Relaxed structures from a DFT study of the gas-phase protolysis Rh(acac)(cod) + (CH3)2NNH2 → Rh(CH3N(CH3)NH)(cod) + Hacac; Hacac: acetylacetone (enol), acac: acetylacetonate, cod: 1,5-cyclooctadiene

They can include metastable forms and fragments. Learned potentials proposed many of the starting structures.

A free molecule (10 C, 19 H, 2 N and 1 Rh atoms, singlet), relaxed in ωB97X-D3(BJ):
32
pbc="F F F"
Rh 0.016 0.514 0.177
C 2.951 1.404 0.558
H 2.886 1.201 -0.519
H 3.471 0.565 1.044
H 3.527 2.332 0.73
N 1.6 1.52 1.105
C 1.597 1.753 2.549
H 0.558 1.863 2.883
H 2.059 0.894 3.059
H 2.153 2.676 2.797
N 0.706 2.385 0.421
H 1.189 2.757 -0.394
C 0.329 -1.545 -0.241
H 1.39 -1.75 -0.052
C -0.504 -1.43 0.882
H -0.034 -1.562 1.865
C -2.011 -1.601 0.876
H -2.391 -1.197 1.828
H -2.289 -2.672 0.863
C -2.686 -0.853 -0.288
H -2.77 -1.502 -1.173
H -3.72 -0.597 -0.008
C -1.937 0.422 -0.653
H -2.425 1.357 -0.356
C -0.979 0.508 -1.676
H -0.823 1.489 -2.141
C -0.483 -0.67 -2.494
H 0.434 -0.346 -3.012
H -1.209 -0.925 -3.289
C -0.164 -1.911 -1.637
H 0.604 -2.514 -2.146
H -1.046 -2.564 -1.557

The reactants' complex (15 C, 27 H, 2 N, 2 O and 1 Rh atoms, singlet), relaxed in ωB97X-D3(BJ):
47
pbc="F F F"
Rh -0.381 -0.117 -0.023
C 2.933 -0.322 2.988
H 2.449 -1.114 3.579
H 3.75 -0.793 2.42
H 3.353 0.434 3.665
C 1.921 0.25 2.015
O 1.41 -0.577 1.211
C 1.65 1.638 2.065
H 2.187 2.219 2.814
C 0.787 2.351 1.213
C 0.713 3.857 1.352
H -0.333 4.151 1.527
H 1.344 4.241 2.165
H 1.026 4.318 0.402
O 0.047 1.877 0.297
C -2.282 0.274 0.652
H -2.256 1.167 1.287
C -2.179 0.501 -0.763
H -2.09 1.55 -1.075
C -2.765 -0.418 -1.82
H -3.866 -0.324 -1.868
H -2.388 -0.08 -2.799
C -2.345 -1.88 -1.596
H -2.265 -2.402 -2.562
H -3.113 -2.426 -1.026
C -1.011 -1.977 -0.865
H -0.16 -2.342 -1.447
C -0.893 -2.087 0.526
H 0.039 -2.517 0.907
C -2.04 -2.073 1.517
H -1.601 -1.942 2.518
H -2.552 -3.054 1.527
C -3.019 -0.923 1.247
H -3.512 -0.627 2.186
H -3.829 -1.241 0.572
C 0.789 -0.098 -3.022
H 0.178 0.81 -3.112
H 1.556 -0.1 -3.823
H 0.148 -0.978 -3.145
N 1.401 -0.126 -1.695
C 2.283 1.027 -1.517
H 1.706 1.953 -1.645
H 2.7 1.017 -0.502
H 3.112 1.008 -2.255
N 2.109 -1.355 -1.541
H 3.014 -1.286 -2.009
H 2.275 -1.462 -0.544
